First-principles data

[r²SCAN+rVV10] amorphous HfO2 with 6.7 OH per nm², Cl atom (bonded to Si, and to Hf of the surface; one of 2 alike) of intact adsorbed SiMeCl3, coverage 0.84 per nm² (remark: one small patch, and a learned potential made the glass; at best metastable, as a reacted form is lower; a bond of the surface opens): internuclear distance of the chlorine-silicon bond = 2.34 Å, adsorbate–substrate bond distance d(Cl–Hf) = 2.76 Å, z coordinate relative to the highest non-hydrogen atom of the slab without adsorbate = 1.2 Å